formula	symmetry	system	method	DOS within ~0.2 eV of E<sub>F</sub> [states/eV per atom]	strain energy [meV/atom]	mean in-plane stress σ<sub>∥</sub> (positive = tensile) [GPa]
Cu<sub>3</sub>AsS<sub>4</sub>	P-43m	+2.4% biaxial strain in the (001) plane, other dimensions held	rMS-RPBEl	0.383	8.417	3.616